First-principles data

We ran r2SCAN+rVV10 on the 119Sn Mössbauer effect in Ba3O7Sn2 (Cmmm) and found that its Sn isomer shift δ (vs. CaSnO3 or SnO2) is 0.12 mm/s, its QS(Sn) is -0.50 mm/s, its principal component of the electric field gradient at the tin site is 5.40 ×10²¹ V/m² and its asymmetry parameter of the electric field gradient at Sn is 0.85.
We ran r²SCAN on Ti3CuAl3Ge2 (P-62m) and found that its interband contribution to ε2 at 3 eV is 17 and its interband contribution to ε2 at 5 eV is 14.
We ran r²SCAN on Mg2Pd2Sn2Sr (R-3m) and found that its PDOS(EF) of strontium 4d orbitals per eV per atom of Sr is 0.26, its PDOS(EF) of palladium 4d orbitals per eV per atom of Pd is 0.30, its PDOS(EF) of tin 5s orbitals per eV per atom of Sn is 0.026 and its PDOS(EF) of tin 5p orbitals per eV per atom of Sn is 0.79.
When Ga4Pt2Y3 (C2/m) is calculated with r²SCAN, the calculated electronic band gap is 0.00 eV.